TASK run on single oxygen vacancy with an added NH unit near the amorphous La2O3/amorphous SiO2 heterointerface, 0.5 Å into the a-La2O3 from interface 1 (remark: one site in one model; a metastable level in HSE06; the glass itself may hold the carrier; the passivant doesn't stay bonded at the defect; includes a wider rearrangement of the stack; an unsure charge correction; its depth differs with its charge; the same calculation in HSE06 missed its lab check) finished: E_t − E_v (+4/+3), a-La2O3 = 0.45 eV